ωB97X-D3(BJ) gives gaseous TiF4(thf)⁻ (doublet, anion of: tetrafluoro(tetrahydrofuran)titanium) a shortest Ti–F bond length (central atom to ligand) of 1.876 angstrom, a maximum Ti–F distance (central atom to ligand) of 1.903 angstrom, a R_Ti–O of 2.445 angstrom, a smallest angle subtended at titanium by two bonded fluorine atoms of 97 degrees, a largest angle subtended at Ti by two F atoms of 135 degrees and a smallest ∠(F–Ti–O) of 79 degrees.